Calculated properties

amorphous InGaZnO4, O atom (bonded to 1 Ga and 2 Zn; 1.80 Å from the defect) at interstitial H (charge -1; as a hydroxyl; nearest metals Zn at 2.1 Å, Ga at 2.4 Å, In at 2.5 Å, Zn at 2.6 Å and Zn at 2.7 Å) by r²SCAN (remark: not checked against measurements; a learned potential made the glass; metals trap two of the electrons, and in HSE06 such forms are almost never as stable as charge +1; includes a lasting rearrangement of the glass; without the cell's charged background, about 0.2 eV higher per unit of positive charge; with the core hole its sign may differ) -> O 1s XPS binding energy shift (initial-state approximation) referenced to the mean of all O sites in the defect-free film 0.26 eV, initial-state O 1s core-level binding energy shift relative to the same atom in the defect-free structure 0.44 eV
amorphous Ga2O3, O atom (bonded to 3 Ga; to 4 Ga without the defect; 2.45 Å from the defect) at an O vacancy holding one H (charge -1; as H on metal; the missing O was bonded to 4 Ga; nearest metals Ga at 1.2 Å, Ga at 1.5 Å, Ga at 3.2 Å, Ga at 3.4 Å and Ga at 3.4 Å) by r²SCAN (remark: not checked against measurements; a learned potential made the glass; metals trap two of the electrons, and in HSE06 such forms are almost never as stable as charge +1; without the cell's charged background, about 0.2 eV higher per unit of positive charge; with the core hole its sign may differ) -> O 1s XPS binding energy shift (initial-state approximation) referenced to the mean of all O sites in the defect-free film -0.52 eV, initial-state O 1s core-level binding energy shift relative to the same atom in the defect-free structure -0.58 eV
gallium zinc oxide (amorphous, 1 Ga per 5 Zn), O atom (bonded to 2 Ga and 1 Zn; 3.29 Å from the defect) at an O vacancy (charge 0; the missing O was bonded to 1 Ga and 2 Zn; nearest metals Ga at 1.6 Å, Zn at 1.7 Å, Zn at 2.4 Å, Zn at 2.8 Å and Zn at 2.8 Å) by r²SCAN (remark: not checked against measurements; a learned potential made the glass; with the core hole its sign may differ) -> O 1s XPS binding energy shift (initial-state approximation) referenced to the mean of all O sites in the defect-free film -0.10 eV, initial-state O 1s core-level binding energy shift relative to the same atom in the defect-free structure -0.30 eV
indium zinc oxide (amorphous, 1 In per 3 Zn), O atom (bonded to 1 In and 3 Zn; 2.77 Å from the defect) at interstitial H (charge -1; as a hydroxyl; nearest metals Zn at 2.3 Å, Zn at 2.4 Å, In at 2.7 Å, Zn at 2.7 Å and Zn at 2.8 Å) by r²SCAN (remark: not checked against measurements; a learned potential made the glass; it may ionize in a larger cell; metals trap two of the electrons, and in HSE06 such forms are almost never as stable as charge +1; without the cell's charged background, about 0.2 eV higher per unit of positive charge; with the core hole its sign may differ) -> O 1s XPS binding energy shift (initial-state approximation) referenced to the mean of all O sites in the defect-free film -0.34 eV, initial-state O 1s core-level binding energy shift relative to the same atom in the defect-free structure -0.32 eV
In-Ga-Zn oxide (amorphous, 3:1:1 metal atomic ratio), O atom (bonded to 2 In, 1 Ga and 1 Zn; 3.42 Å from the defect) at an O vacancy holding one H (charge +1; as H on metal; the missing O was bonded to 1 In and 3 Zn; nearest metals Zn at 2.0 Å, Zn at 2.1 Å, Zn at 2.4 Å, In at 2.5 Å and In at 3.0 Å) by r²SCAN (remark: not checked against measurements; a learned potential made the glass; without the cell's charged background, about 0.2 eV higher per unit of positive charge; with the core hole its sign may differ) -> O 1s XPS binding energy shift (initial-state approximation) referenced to the mean of all O sites in the defect-free film -0.13 eV, initial-state O 1s core-level binding energy shift relative to the same atom in the defect-free structure -0.07 eV
amorphous In-Ga-Zn oxide (In:Ga:Zn = 1:4:1), O atom (bonded to 2 In and 1 Ga; 2.94 Å from the defect) at interstitial H (charge -1; as H on metal; nearest metals In at 1.9 Å, In at 2.0 Å, Zn at 2.8 Å, In at 2.9 Å and Ga at 3.2 Å) by r²SCAN (remark: not checked against measurements; a learned potential made the glass; usually not the lowest form at this charge; without the cell's charged background, about 0.2 eV higher per unit of positive charge; with the core hole its sign may differ) -> O 1s XPS binding energy shift (initial-state approximation) referenced to the mean of all O sites in the defect-free film -0.71 eV, initial-state O 1s core-level binding energy shift relative to the same atom in the defect-free structure -0.38 eV
amorphous In-Ga-Zn oxide (In:Ga:Zn = 1:2:1), O atom (bonded to 1 In and 2 Ga; 3.50 Å from the defect) at an O vacancy holding one H (charge +1; as H on metal; the missing O was bonded to 1 Ga and 3 Zn; nearest metals Zn at 1.7 Å, Zn at 1.9 Å, Zn at 2.1 Å, Ga at 2.7 Å and In at 3.5 Å) by r²SCAN (remark: not checked against measurements; a learned potential made the glass; without the cell's charged background, about 0.2 eV higher per unit of positive charge; with the core hole its sign may differ) -> O 1s XPS binding energy shift (initial-state approximation) referenced to the mean of all O sites in the defect-free film -0.72 eV, initial-state O 1s core-level binding energy shift relative to the same atom in the defect-free structure 0.12 eV
In-Ga-Zn oxide (amorphous, 4:1:1 metal atomic ratio), O atom (bonded to 2 In and 1 Ga; 1.81 Å from the defect) at interstitial H (charge +1; as a hydroxyl; nearest metals Ga at 2.5 Å, In at 2.5 Å, In at 2.5 Å, Zn at 2.7 Å and In at 3.3 Å) by r²SCAN (remark: not checked against measurements; a learned potential made the glass; without the cell's charged background, about 0.2 eV higher per unit of positive charge; with the core hole its sign may differ) -> O 1s XPS binding energy shift (initial-state approximation) referenced to the mean of all O sites in the defect-free film 0.34 eV, initial-state O 1s core-level binding energy shift relative to the same atom in the defect-free structure 0.37 eV